strontium bismuth hafnium oxide SrBi2HfO6 (R3)
functional: HSE06 hybrid DFT
clamped-ion dielectric permittivity ε(∞): 4.75
index of refraction (n): 2.18
birefringence Δn: 0.059
optical reflectivity at photon energies below Eg: 0.138
optical polarizability: 20.9 Å³ per formula unit

CaCTeO5 (Pbca), absolute temperature 300 K
functional: r2SCAN meta-GGA
phonon thermal conductivity: 1.7 W/(m K)
κ_lat without phonon-isotope scattering: 1.8 W/(m K)
phonon thermal conductivity for a grain size of 100 nm: 1.5 W/(m K)
lattice contribution to the thermal diffusivity: 0.79 mm²/s
constant-volume heat capacity: 2.22 MJ/(m³ K)
heat-capacity-weighted anharmonic phonon linewidth as a percentage of frequency: 2.6

AgAsS (Pnma), free carriers (electrons)
functional: HSE06+SOC
600 K Seebeck coefficient when doped to 1e+18 carriers per cubic centimeter: -565 μV K⁻¹
600 K Seebeck coefficient when doped to 1e+19 carriers per cubic centimeter: -386 μV K⁻¹
600 K Seebeck coefficient when doped to 1e+20 carriers per cubic centimeter: -205 μV K⁻¹
600 K Seebeck coefficient when doped to 1e+21 carriers per cubic centimeter: -59 μV K⁻¹

cadmium beryllium sulfide CdBeS2 (P-4m2), free carriers (electrons)
functional: HSE06+SOC
peak thermoelectric power factor per relaxation time at 300 K: 2.0 ×10¹⁰ W/(m K² s)
peak thermoelectric power factor per relaxation time at 600 K: 5.6 ×10¹⁰ W/(m K² s)
peak thermoelectric power factor per relaxation time at 900 K: 10 ×10¹⁰ W/(m K² s)

BaGe6N8 (Imm2)
functional: r2SCAN meta-GGA
maximum phonon frequency: 933 cm⁻¹
ωLO,max at Γ: 933 cm⁻¹
mean phonon frequency: 422 cm⁻¹
Debye characteristic temperature from the first moment of the phonon spectrum: 810 K
widest phononic band gap: 105 cm⁻¹
ZPVE: 78.5 meV per atom

copper beryllium gallium telluride CuBe2GaTe4 (I-42m)
functional: r2SCAN+rVV10 and r2SCAN
remark: signs depend on the cell's orientation
d14: -3.9 pC/N
d36: -2.2 pC/N

ordered In0.5Al0.5As (R3m), p-type conduction
functional: r2SCAN+SOC
300 K Seebeck coefficient when doped to 1e+18 carriers per cubic centimeter: 375 μV K⁻¹
300 K Seebeck coefficient when doped to 1e+19 carriers per cubic centimeter: 202 μV K⁻¹
300 K Seebeck coefficient when doped to 1e+20 carriers per cubic centimeter: 102 μV K⁻¹
300 K Seebeck coefficient when doped to 1e+21 carriers per cubic centimeter: 36 μV K⁻¹

barium palladium hafnium oxide Ba2PdHfO6 (Fm-3m), free carriers (electrons)
functional: r2SCAN+SOC
peak thermoelectric power factor per relaxation time at 300 K: 49 ×10¹⁰ W/(m K² s)
peak thermoelectric power factor per relaxation time at 600 K: 100 ×10¹⁰ W/(m K² s)
peak thermoelectric power factor per relaxation time at 900 K: 140 ×10¹⁰ W/(m K² s)